Computed values

BiGeTe3 (space group P-31m) by r²SCAN+D4 => atomic volume 34 Å³ per atom
F5 O7 V4 (space group P1, No. 1) by HSE06 => HSE06 BTE mean free path Λ_50 at 50% thermal conductivity accumulation at 300 K 4.2 nm, proportion of heat-carrying phonon scattering due to 4-phonon interactions at 300 K (Peierls-Boltzmann equation, HSE06 hybrid functional) 20.0 %
Al1 Ge1 Te1 (space group R-3m, No. 166) by r²SCAN+rVV10 => atomic volume 28 Å³ per atom
cubic perovskite AgMgF3 by r²SCAN+rVV10 => calculated E_gap 2.6 eV
Sc3Se (space group Pnma) by r²SCAN => atomic volume 22 Å³ per atom
Ge2 Li4 N6 Sr3 (space group C2/m, No. 12) by r²SCANh => static dielectric constant 20
bismuth nickel manganese oxide (space group C2/c, No. 15) by r²SCAN+U => calculated density 8.87 g/cm3, energy relative to competing phases 15 meV per atom
iron cobalt boride FeCo3B4 (space group Pm, No. 6) by r²SCAN => atomic volume 8 Å³ per atom
ullmannite-type BiIrSe by DD-r²SCANH with spin-orbit coupling => calculated E_gap 0.8 eV
GaAlAsP (space group R3m) by r²SCAN => a-axis lattice thermal conductivity at 300 K (r2SCAN, phonon BTE) 51.76 W/m-K, phonon thermal conductivity along b at 300 K from r²SCAN Boltzmann transport calculations 51.76 W/m-K, κ_L along c at 300 K (r2SCAN-BTE) 45.46 W/m-K, phonon mean free path at 50% cumulative lattice thermal conductivity at 300 K (BTE, r2SCAN) 283.8 nm, κ_L (avg., isotopically pure, 300 K, r2SCAN-BTE) 51.03 W/m-K, fractional four-phonon contribution to the inverse lifetime of heat-carrying phonons at 300 K from Boltzmann transport theory at the r2SCAN level 8.0 %
olivine-type CaMgGeO4, temperature: 300 by Boltzmann equation in the hybrid HSE06 => mean phonon thermal conductivity at 300 K from Boltzmann transport with the HSE06 hybrid functional 6.01 W/m-K, lattice thermal conductivity along the least conductive direction at 300 K (BTE, HSE06) 4.53 W/m-K, max/min LTC anisotropy at 300 K (DFT-HSE06 + BTE) 1.54, average phonon linewidth-to-frequency ratio at 300 K from the Boltzmann transport equation with HSE06 1.84 %, relative coherence contribution to the lattice thermal conductivity at 300 K (BTE, HSE06) 6.36 %
hexagonal dimanganese phosphide by Meep, on r²SCAN => WGP extinction ratio at 193 nm 25.9 dB, wire-grid polarizer transmittance at 193 nm 28 %
iron gallium carbide Fe6Ga2C (space group P4/mmm, No. 123) by r²SCAN => width of the photon-energy range with indefinite permittivity 0.00 eV, CIELAB chroma 4, L* value 76, a* 2, CIE 1976 colour parameter b* 3, minimum plasma frequency over polarization directions 1.78 eV
orthorhombic nickel germanide (space group Pnma, No. 62) by r²SCAN, quasi-harmonic to first order => r²SCAN orientation-averaged coefficient of linear thermal expansion at 300 K 12.4 ppm/°C, average linear thermal expansion coefficient from 300 to 1000 K calculated with r2SCAN 13.1 ppm/°C, r2SCAN Grüneisen parameter γ at 300 K 1.81, α_V B_T (300 K, r²SCAN) 5.30 MPa/K
Li1 N3 Si2 (space group Cmc21, No. 36), (110) face by r²SCAN+rVV10 => ionization potential 5.7 eV
yttrium indium nitride Y3InN2 (space group P63/mmc, No. 194) by anisotropic Eliashberg theory in r²SCAN => anisotropic Eliashberg T_c (r2SCAN, with any spin-orbit correction) 3.6 K